| compound | space group | case | theory | a [Å] | lattice constant b [Å] | unit-cell parameter c [Å] | mass per unit volume [g cm⁻³] | average nearest-neighbor distance [Å] | minimum first-shell distance around Ni [Å] |
|---|---|---|---|---|---|---|---|---|---|
| Ni₆GaBi | Pmm2 | +1.5% biaxial strain in the (010) plane | PBE | 4.292 | 5.274 | 4.575 | 10.12 | 2.532 | 2.465 |